With PBEsol at r²SCAN's lattice, we obtain for the Ge-H pair (Ge_Si–H_i) in Si (q = -1, C3v) a H–Si bond length at the defect (64-site supercell, single k-point) of 1.672 Å.

Calculations on the Si-H pair (Si_Hf–H_i) in hafnon (HfSiO4) (defect charge -1, C1 point symmetry) with RPBE at r²SCAN's lattice yield a H–Si bond length at the defect of 1.400 Å.

With HSE06 at r²SCAN's lattice, we obtain for the Zr-H pair (Zr_Si–H_i) in low quartz (SiO2) (defect charge -1, C1 point symmetry) a H–Si bond length at the defect (72-site supercell, single k-point) of 1.727 Å.

Calculations on Si on C's site next to interstitial H in C in Fd-3m (charge -1, C3v symmetry) with r2SCAN yield a H–Si bond length at the defect of 1.389 Å and a total spin magnetic moment of 0 Bohr magnetons.